{"compound": "C", "space_group": "Fd-3m", "system": "Si substituting for C at an undissociated 60° dislocation, Burgers vector 1/2⟨110⟩, line along ⟨110⟩, glide plane (111), core structure: glide set, with a 5/7 ring and its core atoms paired along the line, one defect per 10.1 Å of line", "method": "r2SCAN", "shortest bond length of Si at the dislocation core in the 0 charge state [Å]": 1.76, "Löwdin charge on Si at the dislocation core in charge state 0 [e]": 1.15, "distance from the dislocation core center to the most stable site, q = 0 [Å]": 1.7, "excess Voronoi volume of its most stable site in the clean dislocation core, for charge state 0 [%]": 23.7}
{"compound": "AlAs", "space_group": "F-43m", "system": "Si_Al at the Al core of the 90° Shockley partial dislocation, Burgers vector 1/6⟨112⟩, line along ⟨110⟩, glide plane (111), core structure: glide set, with the double-period reconstruction, one defect per 16.1 Å of line", "method": "r2SCAN", "shortest bond length of Si at the dislocation core in the +1 charge state [Å]": 2.38, "Löwdin charge on Si at the dislocation core in charge state +1 [e]": 0.22, "distance from the dislocation core center to the most stable site, q = +1 [Å]": 1.1, "excess Voronoi volume of its most stable site in the clean dislocation core, for charge state +1 [%]": 1.8}